| formula | space group | case | functional | remark | result |
|---|---|---|---|---|---|
| C diffusion along the coincidence interface of Ru(0001) with β-Si3N4(0001) | - | lattices matched 25:3 by surface cells, in-plane rotation 30°, Si₃N₄ lattice strained to fit by 2.6% and 2.6% | PBEsol | the same calculation in r2SCAN missed its lab check; an idealized interface | C interstitial migration barrier along [21̄1̄0] 1.59 eV; C interstitial migration barrier along [011̄0] 1.59 eV |
| a-InZnO (In:Zn = 1:3) | - | Zn atom (bonded to 4 O; 3.17 Å from the defect) at an O vacancy holding one H (charge +1; as H on metal; the missing O was bonded to 1 In and 3 Zn; nearest metals Zn at 1.7 Å, Zn at 2.2 Å, In at 2.2 Å, Zn at 2.5 Å and Zn at 3.2 Å) | LAK on r²SCAN geometries | such values missed their lab check; a learned potential made the glass | C_Q(⁶⁷Zn) 30.6 MHz |
| a-InGaO (In:Ga = 3:1) | - | In atom (with a share of the trapped electrons; neighbours O at 2.23, 2.27, 2.32, 2.35 and 2.39 Å; nearest metal In at 2.86 Å; 1.78 Å from the defect) at an O vacancy with one H 3.2 Å away (charge -1; as H on metal; the missing O was bonded to 4 In; the metals nearest to the vacant site are In at 1.8 Å, In at 1.8 Å, In at 2.4 Å, In at 3.8 Å and In at 3.8 Å) | r2SCAN | not checked against measurements; a learned potential made the glass; metals trap two of the electrons, and in HSE06 such forms are almost never as stable as charge +1; without the cell's charged background, about 0.2 eV higher per unit of positive charge; with the core hole its sign may differ | initial-state In 1s binding energy relative to the average for indium in the defect-free film 0.41 eV; In 1s binding energy shift without final-state effects, relative to the same atom in the absence of the defect 0.48 eV |
| CH₃NH* → CH₂NH* + H* on Al/Ru-terminated RuAl(110) | - | - | harmonic transition-state theory on optB88-vdW//rev-vdW-DF2 | the same calculation in rev-vdW-DF2 missed its lab check on barriers | lg(k_fwd/s⁻¹) at 200 °C 8.2; lg(k_fwd/s⁻¹) at 300 °C 9.0; lg(k_fwd/s⁻¹) at 400 °C 9.5; base-10 logarithm of the per-site reverse rate constant in s⁻¹ at 300 °C and unit coverages 5.3 |
| binding of C₂H₄O₇P₂⁴⁻ to [Y(H₂O)₈]³⁺ in water to give [Y(C₂H₄O₇P₂)(H₂O)₄]⁻ and 4 H₂O | - | ligand, in any protonation state: 1-hydroxyethane-1,1-diphosphonate | PBE0-D3(BJ)/SMD//B3LYP-D4 with no outer waters | the same calculation in ωB97M-V/SMD missed its lab check; the method's mean absolute error on like measurements is 10.0 log units | base-10 logarithm of the binding constant K at 25 °C 37.2 |
| stibnite Sb2S3 | Pnma | P on S's site, on the 4c site with 3 Sb neighbours at a mean 2.72 Å, in the growth that favours it most, with chemical potentials relative to the elements of 0 eV for P and -0.53 eV for S | r²SCAN+rVV10 with HSE06 band edges | an unsure finite-size correction; not checked against measurements | formation energy at the VBM for charge state +5 -2.38 eV |
| a-InZnO (In:Zn = 2:1) | - | O atom (bonded to 3 In and 1 Zn; 2.82 Å from the defect) at interstitial H (charge -1; as a hydroxyl; nearest metals Zn at 2.1 Å, Zn at 2.4 Å, In at 2.7 Å, In at 2.8 Å and In at 2.9 Å) | HSE06 on r²SCAN geometries | such values missed their lab check; a learned potential made the glass; it may ionize in a larger cell; metals trap two of the electrons, and in HSE06 such forms are almost never as stable as charge +1 | nuclear quadrupole coupling constant C_Q of ¹⁷O -2.25 MHz |
| Si(100)-2×1 fully terminated by H–Si–Si–H dimers | - | reaction Si-H* + Zr(NEtMe)4 → Si-Zr(NEtMe)3* + HNEtMe (ligand exchange on a hydrogen-ended surface), periodic cell with a 1.18 nm² cross section | r²SCAN+rVV10 | - | ZPE contribution to the adsorption energy of the intact reactant 0.00 eV; zero-point energy correction to the reaction energy (separated reactants to separated products) 0.12 eV |
| α-cristobalite SiO₂(101) surface with 4.9 single silanol groups per nm² | - | N atom (in C2H7Cl2HfN2; bonded to H, N and Hf) of the adsorbed product of the step O-HfCl3* + Me2NNH2 → O-HfCl2(NHNMe2)* + HCl (earlier: HfCl4 binds at O-H and loses Cl as HCl), 0.61 nm⁻² coverage | HSE06 ΔSCF on r²SCAN+rVV10 geometries | not checked against measurements; the product may have lower forms | core-level N 1s binding-energy shift (relative to N bonded to 2 H and N in gaseous Me2NNH2) -1.44 eV |
| migration of magnesium in the plane of the coincidence interface between Rh(111) and the Ti-terminated (111) face of TiN | - | lattices matched 16:13 by surface cells, in-plane rotation 13.9°, TiN lattice strained to fit by -0.4% and -0.4% | r2SCAN | this method missed its lab check; an idealized interface; metastable, as the host can rebuild around the defect | E_m(Mg_Rh–V_Rh) along [1̄01] 1.82 eV; E_m(Mg_Rh–V_Rh) along [12̄1] 1.82 eV |
| dimolybdenum carbide (Mo₂C) | #60 | nitrogen trapped by the carbon vacancy, nearest neighbors of N: 6 Mo | r2SCAN | rough, from a coarse k-mesh | V_rel -0.2 Å3 |
| wurtzite zinc oxide | #186 | S-S pair (SO–SO), charge +1, spin 1/2, about Cs symmetry, nucleus: Zn with 2 O at 1.89 Å and 2 S at 2.27 Å, 2.27 Å from the atom with the most spin | HSE06 | this charge is never the stable one; the isotropic part lacks core polarization | a_iso(⁶⁷Zn) -22.5 MHz; ⁶⁷Zn anisotropic hyperfine constant b (A∥ = a + 2b) 3.58 MHz |
| clean (001) face of HfO₂ in the monoclinic phase | - | surface O atom (bonded to 2 Hf, and to Al of the adsorbate; 0.1 Å below the adsorbate-free surface's top heavy atom; one of 2 alike) beside intact adsorbed AlCl3, 0.95 nm⁻² coverage | r²SCAN+rVV10 | the surface is metastable, as it has a lower form; at best metastable, as a reacted form is lower | d_min(O–Hf) 2.10 angstrom; longest O–Hf bond length 2.40 angstrom; O–Al(ads) bond length 1.83 angstrom |
| removal of one fluorine atom from an isolated WF₅(NH₂) molecule to leave WF₄(NH₂) | - | - | CCSD(T)//ωB97X-D3(BJ) | not checked against measurements | D_0 4.37 eV |
| Y impurity at the Σ7 (213̄0)[0001] symmetric tilt grain boundary in hexagonal close-packed Ru | - | 1 solute atom per 0.61 nm² | PBEsol | the same calculation in r2SCAN missed its lab check | min E_seg vs. substitutional solute in bulk Ru (E_seg < 0: segregation favored) -3.31 eV |
| adsorbed Ti monomer on Ir(111) stretched biaxially by 1.5% | - | - | PBEsol | the same calculation in r2SCAN+rVV10 missed its lab check on metal adatoms | atomic adsorption energy with respect to the isolated atom (negative means binding) -7.335 eV |
| polar orthorhombic (Pca21) Hf₀.₅Zr₀.₅O₂ with La on 12.5% of the cation sites and Mo on 6.25% of the cation sites | - | zero external stress, single Hf₁₃Zr₁₃La₄Mo₂O₆₄ SQS cell, lowest-lying free (unconstrained) switching path found, 32-f.u. cell | r²SCAN+rVV10 | not checked against measurements; the path passes a structure below both polar states; its saddle is one of uniform reversal | barrier height for polarization switching 5.1 meV per formula unit |
| zinc-blende gallium phosphide | - | H-N pair (Hᵢ–N_P), charge 0, C3v symmetry, local vibrational mode: the highest of 4, mainly a stretch of N-H | r2SCAN | the harmonic and anharmonic values are both rough | single-mode anharmonic fundamental ν_01 2459 cm^-1; first overtone ν_02 (anharmonic) 4470 cm^-1; anharmonically corrected fundamental band position after H-to-D exchange 1878 cm^-1; frequency ratio r = ω_H/ω_D including anharmonicity 1.309; percentage change in wavenumber from harmonic to anharmonic -13.5 % |
| AlN | P63mc | interstitial Li at the threading screw (c-type) dislocation, Burgers vector [0001], line along [0001], lowest core structure found, one defect per 10.0 Å of line | r2SCAN | not checked against measurements | Fermi level above the bulk VBM at which the defect at the core changes between charge states +1 and -1 2.63 eV |
| hexagonal lanthana | #164 | La-site Y (YLa), charge +1, spin 1/2, about C1 symmetry, nucleus: La with 7 O at 2.32 to 2.80 Å, 2.8 Å from the atom with the most spin | PBEsol on HSE06 geometries | - | N↑ − N↓ in the atom's Voronoi cell -0.004 electrons |
| a Si dangling bond (backed by three C) near the interface of nitrided SiO2 on the polar faces of 4H-SiC | - | 0.7 Å into the 4H-SiC from interface 1, the Si face, (0001), of 4H-SiC against nitrided SiO2, total charge 0, reaction: Si-H → H in one of that atom's back bonds | HSE06 + transition-state theory with a kT/h prefactor | one path at one site in one model; this method missed its lab check | log10(k_f/s⁻¹) with zero-point energy correction at 125 °C -28.9; log10(k_f/s⁻¹) with zero-point energy correction at 400 °C -11.6 |
| a-InGaO (In:Ga = 1:5) | - | O atom (bonded to 1 In and 2 Ga; 2.72 Å from the defect) at interstitial H (charge -1; as H on metal; nearest metals In at 1.8 Å, Ga at 2.5 Å, Ga at 2.7 Å, Ga at 2.9 Å and Ga at 3.0 Å) | LAK on r²SCAN geometries | such values missed their lab check; a learned potential made the glass; usually not the lowest form at this charge; the sign means little, as η is near 1 | nuclear quadrupole coupling constant C_Q of ¹⁷O 4.56 MHz |
| hydroxyl-covered monoclinic ZrO₂(1̄11) with a bridging OH density of 4.5 × 10¹⁴ cm⁻² | - | surface Zr atom (bonded to 6 O, and to Cl of the adsorbate; 1.5 Å below the adsorbate-free surface's top heavy atom; one of 2 alike) beside intact adsorbed SiHCl3, 0.75 nm⁻² coverage | HSE06 ΔSCF on r²SCAN+rVV10 geometries | its lab check passed, but had no case like this; its calibration, in a metal, may not carry over; at best metastable, as a reacted form is lower; a bond of the surface opens; less sure for a transition metal in a compound | binding energy E_b of the zirconium 3d5/2 level with respect to the vacuum level of the surface without adsorbates (calibrated to one measured line) 186.31 eV |
| initially bare α-MoO3(010), after replacing 3.1 O per nm² by 2 F each | - | 1.29 nm² cell | r²SCAN+rVV10 | from a provisional projection; the slab may be too thin | ICOBI-derived mean bond order of F–Mo bonds formed by added F having 1 Mo in the first coordination shell 0.70 |
| bixbyite indium(III) oxide | - | In-site Ba (BaIn), In(S₆) site, q = -1 | r2SCAN | - | Ba off-site displacement Δr 0.42 angstrom |
| Al2Sc | Fd-3m | added Sc atom, having taken the site of one Al, which it pushed off | r²SCAN + defect scattering theory | not checked against measurements; less reliable, as a host atom has left its site | Δρ_0/c in the dilute limit 47.1 μΩ cm per at.% |
| amorphous In-Ga-Zn-O (In:Ga:Zn = 2:3:1) | - | O atom (bonded to 1 In, 1 Ga and 2 Zn; 2.82 Å from the defect) at interstitial H (charge +1; as a hydroxyl; nearest metals Ga at 2.6 Å, Ga at 2.6 Å, In at 2.7 Å, Zn at 2.8 Å and Ga at 2.8 Å) | r2SCAN | such values missed their lab check; a learned potential made the glass; includes a lasting rearrangement of the glass | nuclear quadrupole coupling constant C_Q of ¹⁷O 2.37 MHz; quadrupolar asymmetry parameter η_Q 0.76 |
| interstitial hydrogen in amorphous indium silicon oxide (In:Si = 5:1) | - | model 3 (155 atoms/cell) | DD-PBE0 | a learned potential made the glass; not checked against measurements | charge transition level ε(+1/-1) below the CBM using the lowest-energy site of each charge state (-1 state restricted to the hydride) -0.41 eV; E_C − ε(+1/-1) with each charge state at its lowest-energy site -0.03 eV |
| hexagonal boron nitride | - | N-Be pair (NB–BeB), -1 charge state, lattice parameters fixed at experimental values | r2SCAN | - | N Bader charge (one atom, 2.6 Å from the defect center) -1.51 e; N Bader charge (one atom, 2.7 Å from the defect center) -2.25 e; N Bader charge (one atom, 3.1 Å from the defect center) -2.21 e; B Bader charge (mean of 2 atoms, 3.3 Å from defect centre) 2.21 e; B Bader charge (mean of 2 atoms, 3.4 Å from defect centre) 2.21 e; B Bader charge (one atom, 3.7 Å from the defect center) 2.21 e |
| layered hexagonal (held flat) BeO with Mg on 16.7% of the cation sites | - | stress-free, one quasi-random Be40Mg8O48 cell | LDA | not checked against measurements | energy relative to the wurtzite-type (B4) structure 272.0 meV per formula unit |
| the transition state of the gas-phase protolysis WOF4 + CH3CH2OH → WO(CH3CH2O)F3 + HF | - | singlet path | ωB97X-D3(BJ) | - | unsigned imaginary frequency ν_i 714 cm^-1; q_Hirshfeld (first reactant fragment) -0.16 e |
| alpha-aluminum oxide | - | Al-site As (AsAl), net spin moment: 1 μB for charge -3, 0 μB for charge -4, metastable defect configuration for charge -4 | HISS | one charge is never the lowest (negative U); an unsure charge correction | mass-weighted atomic displacement between the relaxed -3 and -4 charge states 3.11 amu^½ Å; maximum ionic displacement between the -3 and -4 charge states 0.24 angstrom |